Ni2Au in Fd-3m by DFT (r2SCAN) => free-carrier plasma energy without interband screening 5.62 eV, localised surface plasmon Q factor (−ε1/ε2) for 633 nm light 0.47, solar absorptivity of the opaque material 33 %, T_lum (film thickness 10 nm) 27 %, mean imaginary part of the interband dielectric function from 800 to 2500 nm 38
Ca2 O8 Sr1 V2 in R-3, no. 148 by DFT (r2SCAN) => 3d orbital population per V atom (occupied states) 3.0, VBM-referenced center of mass of the occupied V 3d partial DOS -2.84 eV, 2p orbital population per O atom (occupied states) 5.0, VBM-referenced center of mass of the occupied O 2p partial DOS -1.75 eV
F6 Ga1 Li1 Sn1 in P312, no. 149, 119Sn Mössbauer effect by DFT (r2SCAN) => Sn IS vs. CaSnO₃ or SnO₂ 4.66 mm/s, quadrupole splitting (QS) at the Sn site 0.24 mm/s, main component Vzz of the EFG tensor at Sn -2.88 ×10²¹ V/m², η of the EFG at Sn 0.00
Fe4 Mn9 O24 in Cm, no. 8 by hybrid DFT (HSE06) => maximum magnitude of the atomic-sphere moment μ(Fe) 3.95 μ_B, maximum magnitude of the atomic-sphere moment μ(Mn) 2.71 μ_B, maximum magnitude of the atomic-sphere moment μ(O) 0.46 μ_B